First-principles data

dehydroxylated pyrophyllite (Al2Si4O11) (P-1) / r2SCAN+rVV10 / vib. free energy (50 K): 102 meV atom⁻¹ / vib. free energy (100 K): 101 meV atom⁻¹ / vib. free energy (200 K): 96 meV atom⁻¹ / vib. free energy (298 K): 85 meV atom⁻¹ / vib. free energy (600 K): 23 meV atom⁻¹ / vib. free energy (1000 K): -110 meV atom⁻¹
fergusonite TbNbO4 / r2SCAN meta-GGA / vib. free energy (50 K): 67 meV atom⁻¹ / vib. free energy (100 K): 66 meV atom⁻¹ / vib. free energy (200 K): 56 meV atom⁻¹ / vib. free energy (298 K): 39 meV atom⁻¹ / vib. free energy (600 K): -48 meV atom⁻¹ / vib. free energy (1000 K): -219 meV atom⁻¹
SrAl2Cl8 (P2/c) / r2SCAN+rVV10 / vib. free energy (50 K): 36 meV atom⁻¹ / vib. free energy (100 K): 31 meV atom⁻¹ / vib. free energy (200 K): 10 meV atom⁻¹ / vib. free energy (298 K): -21 meV atom⁻¹ / vib. free energy (600 K): -157 meV atom⁻¹ / vib. free energy (1000 K): -396 meV atom⁻¹
Fe(H2PO2)3 (R-3) / r2SCAN+rVV10 / vib. free energy (50 K): 152 meV atom⁻¹ / vib. free energy (100 K): 151 meV atom⁻¹ / vib. free energy (200 K): 144 meV atom⁻¹ / vib. free energy (298 K): 132 meV atom⁻¹ / vib. free energy (600 K): 72 meV atom⁻¹ / vib. free energy (1000 K): -50 meV atom⁻¹